{"compound": "Ba3SeTe2", "space_group": "P-3m1, no. 164", "method": "HSE06", "calculated smallest valence-to-conduction band gap at the same k-point [eV]": 2.662}